Calculated properties

Calculations on a Ga monovacancy in GaP (gallium(III) phosphide) (charge state 0, total spin 3/2, approximate point group Td (-43m)) with r2SCAN on HSE06 geometries (remark: such values missed their lab check; not corrected for spin contamination; values under 150 MHz may be the supercell's) yield a spin-spin contribution to the zero-field splitting D of 0.00 MHz and an unsigned ZFS E value (electron spin dipolar term only) of 0.00 MHz.
Calculations on P on Si's site next to a vacancy of Si in 4H-SiC (space group P63mc) (4H polytype, charge -1, spin 1, on the hexagonal site of Si and the quasi-cubic site of Si, about Cs symmetry) with HSE06 (remark: such values missed their lab check; not corrected for spin contamination) yield a spin-spin contribution to the zero-field splitting D of 1919 MHz and an unsigned ZFS E value (electron spin dipolar term only) of 334 MHz.
Calculations on N at the O position neighboring B at the Si position in α-quartz silicon dioxide (spin-1 center in the 0 charge state, symmetry close to C1) with r2SCAN on HSE06 geometries (remark: such values missed their lab check; the ground state is unsure; HSE06, which gave the structure, may spread the hole too far; not corrected for spin contamination) yield a spin-spin contribution to the zero-field splitting D of 48650 MHz and an unsigned ZFS E value (electron spin dipolar term only) of 172 MHz.
With DD-PBE0 on HSE06 geometries, we obtain for substitutional Cl in cubic diamond (carbon) (charge -1, spin 1, about C2v symmetry) (remark: such values missed their lab check; not corrected for spin contamination) a spin-spin contribution to the zero-field splitting D of 3941 MHz and an unsigned ZFS E value (electron spin dipolar term only) of 649 MHz.
Calculations on a N antisite on the O site in sinoite (disilicon dinitride oxide) (charge state +1, S = 1, approximately Cs symmetry) with HSE06 (remark: such values missed their lab check; HSE06, which gave the structure, may spread the hole too far; not corrected for spin contamination) yield a spin-spin contribution to the zero-field splitting D of 38802 MHz and an unsigned ZFS E value (electron spin dipolar term only) of 200 MHz.
With HSE06, we obtain for the N self-interstitial neighboring Al at the Ga position in GaN (gallium(III) nitride) (charge state +1, S = 1, approximately Cs symmetry) (remark: such values missed their lab check; not corrected for spin contamination; values under 150 MHz may be the supercell's) a spin-spin contribution to the zero-field splitting D of 17937 MHz and an unsigned ZFS E value (electron spin dipolar term only) of 27 MHz.
Calculations on N at the O position in rutile stannic oxide (spin-1 center in the +3 charge state, symmetry close to C1) with DD-PBE0 on HSE06 geometries (remark: such values missed their lab check; this charge is never the stable one; not corrected for spin contamination) yield a spin-spin contribution to the zero-field splitting D of 33215 MHz and an unsigned ZFS E value (electron spin dipolar term only) of 449 MHz.
With r2SCAN on HSE06 geometries, we obtain for the H interstitial neighboring a vacancy in Si (silicon) (-1 charge state, spin-1, near-C_3v symmetry) (remark: such values missed their lab check; the ground state is unsure; not corrected for spin contamination) a spin-spin contribution to the zero-field splitting D of 585 MHz and an unsigned ZFS E value (electron spin dipolar term only) of 0.00 MHz.
With r2SCAN on HSE06 geometries, we obtain for N at the O position neighboring C at the O position in alpha-aluminium oxide (spin-1 center in the +1 charge state, symmetry close to C1) (remark: such values missed their lab check; the ground state is unsure; not corrected for spin contamination; values under 150 MHz may be the supercell's) a spin-spin contribution to the zero-field splitting D of 14375 MHz and an unsigned ZFS E value (electron spin dipolar term only) of 78 MHz.